| compound | symmetry | functional | result | lab value |
|---|---|---|---|---|
| PtAuSe4 | P2/m | r2SCAN+D4 | density 9.04 g/cm³; energy above competing phases 38 meV/atom; states at Fermi level 0.43 per eV per atom | - |
| monoclinic TiPbI6 | C2/c | r2SCAN+rVV10 | density 5.43 g/cm³; energy above competing phases 48 meV/atom; cohesive energy 2.85 eV/atom | - |
| cubic GaAuZr | F-43m | DFT (r2SCAN) | density 9.67 g/cm³; cohesive energy 4.63 eV/atom | - |
| orthorhombic Ni3La2 | Cmcm | DFT (r2SCAN) | density 7.30 g/cm³; energy above competing phases 12 meV/atom; cohesive energy 4.62 eV/atom; states at Fermi level 0.80 per eV per atom | - |
| orthorhombic Hg3MgSeS3 | Pmm2 | r2SCAN+rVV10 | density 6.51 g/cm³; energy above competing phases 51 meV/atom; cohesive energy 2.55 eV/atom | - |
| tetragonal Al2Be2CaN4 | P4/m | DFT (r2SCAN) | density 3.22 g/cm³; energy above competing phases 63 meV/atom; cohesive energy 5.37 eV/atom | - |
| monoclinic Pt4Ni5 | C2/m | DFT (r2SCAN) | density 15.18 g/cm³; energy above competing phases 34 meV/atom; cohesive energy 5.20 eV/atom; states at Fermi level 0.71 per eV per atom | - |
| Sn2SeS | Pmc21 | r2SCAN+rVV10 | density 5.58 g/cm³; energy above competing phases 5 meV/atom; cohesive energy 3.67 eV/atom | - |
| TiV19O20 | P-1 | r2SCAN+U | density 5.46 g/cm³; energy above competing phases 39 meV/atom | - |
| orthorhombic SiSe | Cmcm | vdW-DF-cx | density 3.67 g/cm³; energy above competing phases 43 meV/atom | - |
| orthorhombic UMnO4 | Cmmm | DFT (r2SCAN) | density 7.67 g/cm³; energy above competing phases 35 meV/atom; cohesive energy 6.23 eV/atom; states at Fermi level 0.04 per eV per atom | UMnO4 (Imma): density = 7.54 g/cm³ (X-ray density) |
| tetragonal Al4Sc6N3 | P4/mmm | DFT (r2SCAN) | density 3.48 g/cm³; energy above competing phases 69 meV/atom; cohesive energy 5.29 eV/atom; states at Fermi level 0.28 per eV per atom | - |